{"compound": "amorphous InGaZnO4 of low density (5.24 g/cm³)", "system": "O atom (bonded to 2 In and 2 Zn; 3.78 Å from the defect) at interstitial H (charge -1; as a hydroxyl; nearest metals Zn at 2.5 Å, In at 2.7 Å, In at 2.9 Å, Zn at 3.0 Å and In at 3.4 Å)", "method": "DFT (r2SCAN)", "remark": "such values missed their lab check; a learned potential made the glass; the structure isn't a minimum in HSE06; it may ionize in a larger cell; metals trap two of the electrons, and in HSE06 such forms are almost never as stable as charge +1; the sign means little, as η is near 1", "NQCC C_Q for ¹⁷O [MHz]": -1.93, "η_Q": 0.93}